formula	system	method	remark	result
a-HfO2 with an OH site density of 6.7 sites/nm²	reaction [C2H5O]* + HfCp(NMe2)3 → NMe2* + [C2H5O]Hf(C5H5)(NMe2)2 (HfCp(NMe2)3 = (cyclopentadienyl)tris(dimethylamido)hafnium) at a full inhibitor layer of ethanol (bound by EtOH + OH* → C2H5O* + H2O; 5.9 per nm²), less one molecule per cell,, simulation cell cross-section 1.19 nm²	ωB97M-V//r2SCAN+rVV10	not checked against measurements; one patch of a glass that a learned potential made; other bonds change too; the separated products may be too high	reaction energy to the fully separated products, referenced to the separated reactants 0.24 eV
amorphous oxide of In and Ga in the atomic ratio 1:2	11 O atoms (those within 4 Å of the defect) at interstitial H (charge -1; as H on metal; nearest metals In at 1.8 Å, In at 2.0 Å, Ga at 2.8 Å, In at 3.0 Å and In at 3.6 Å)	r2SCAN	not checked against measurements; a learned potential made the glass; usually not the lowest form at this charge; includes a lasting rearrangement of the glass; without the cell's charged background, about 0.2 eV higher per unit of positive charge	mean initial-state chemical shift in O 1s binding energy with respect to the same sites in the defect-free host -0.17 eV
clean C54-TiSi2(001)	surface Ti atom (bonded to 8 Si, and to F of the adsorbate; 0.1 Å above the adsorbate-free surface's top heavy atom) beside adsorbed atomic F, surface coverage 0.64 nm⁻²	RPBE ΔSCF on r2SCAN+rVV10 geometries	its lab check passed, but had no case like this; the thin slab distorts; the surface is metastable, as it has a lower form	Ti 2p3/2 binding energy shift relative to the substrate peak 1.08 eV
single Na adatom on freestanding graphene with a divacancy passivated by 4 H atoms, one per edge atom	transition state for permeation through the layer	r2SCAN+rVV10	-	distance from the sheet's mid-plane 0.00 Å; net atomic charge of Na from Bader analysis 0.84 e; distance of closest approach between Na and H atoms 1.96 Å; distance of closest approach between Na and C atoms 2.25 Å; distortion energy of the sheet 1.65 eV
fcc Ir Σ7 (321)[-111] symmetrical tilt boundary containing N	area per solute atom of 0.83 nm²	PBEsol	the same calculation in r2SCAN missed its lab check	min E_seg vs. interstitial solute in bulk Ir (E_seg < 0: segregation favored) -1.25 eV
β-Si3N4(0001) with 6.0 NH2/nm² and 6.0 NH/nm²	band of the antisymmetric Si-N stretch of N bonded to two C and Si (one mode per cell) at the reacting site after the step N-H* + SiMe2(NMe2)2 → N-SiMe(NMe2)2* + CH4, supercell cross-section 1.5 nm²	PBEsol	such values missed their lab check in r2SCAN+rVV10; the product may have lower forms	harm. freq. 651 cm⁻¹
amorphous oxide of In and Zn in the atomic ratio 1:1	Zn atom (bonded to 4 O; 3.26 Å from the defect) at an O vacancy (charge +2; the missing O was bonded to 2 In and 1 Zn; nearest metals In at 2.0 Å, In at 2.1 Å, Zn at 2.8 Å, Zn at 3.3 Å and Zn at 3.5 Å)	r2SCAN	such values missed their lab check; a learned potential made the glass; the sign means little, as η is near 1	QCC C_Q for Zn-67 17.6 MHz; quadrupole asymmetry parameter η 0.98
pristine TiN(100)	surface Ti atom (bonded to 5 N, and to Cl of the adsorbate; 0.1 Å above the adsorbate-free surface's top heavy atom; one of 2 alike) beside reacted Cl2 (split into 2 × Cl (on Ti)), surface coverage 0.86 nm⁻²	r2SCAN+rVV10	other products may be lower	shortest Ti-N bond distance 2.13 Å; largest bonded Ti–N distance 2.21 Å; r(Ti_surf–Cl_ads) 2.31 Å
amorphous oxide with a metal composition of In:Ga:Zn = 2:1:1	In atom (bonded to 6 O; to 5 O without the defect; 2.56 Å from the defect) at interstitial H (charge +1; as a hydroxyl; nearest metals Zn at 2.5 Å, In at 2.6 Å, In at 2.7 Å, In at 2.9 Å and In at 3.2 Å)	LAK on r2SCAN geometries	such values missed their lab check, which had only other elements; a learned potential made the glass	indium-115 quadrupolar coupling C_Q 233 MHz
hydroxylated monoclinic ZrO2 (-111) surface with a bridging OH density of 4.5 nm⁻²	reaction O-[C4H12NSi]* + MoO2Cl2 → O-MoOCl2(O[C4H12NSi])* at a full inhibitor layer of bis(dimethylamino)dimethylsilane (bound by SiMe2(NMe2)2 + H* → SiC4H12N* + C2H7N; 2.3 per nm²), less one molecule per cell,, simulation cell cross-section 1.33 nm²	optB88-vdW//r2SCAN+rVV10	not checked against measurements	energy of the transition state with respect to the separated reactants 0.50 eV; activation energy from the adsorbed state 3.07 eV
non-crystalline InGaZnO4	O atom (bonded to 1 In, 1 Ga and 2 Zn; 3.97 Å from the defect) at an O vacancy holding two H (charge 0; as two H on metals; the missing O was bonded to 2 In and 1 Zn; nearest metals In at 2.0 Å, In at 2.4 Å, Zn at 3.2 Å, Ga at 3.3 Å and Ga at 3.6 Å)	r2SCAN	such values missed their lab check; a learned potential made the glass	oxygen-17 quadrupolar coupling C_Q 2.89 MHz; quadrupole asymmetry parameter η 0.39
otherwise H-covered 4H-SiC(000-1) with bilayer steps	reaction SiCl2(g) → SiCl2* (addition to dangling bonds; one Si atom bonds to the bare site) at a bare Si atom at a step's edge, a neighbouring Si bears H, 2.62 nm² cell	ωB97M-V//r2SCAN+rVV10 with a CCSD(T) cluster correction	not checked against measurements	E_rxn (product vs. separated reactants) -1.84 eV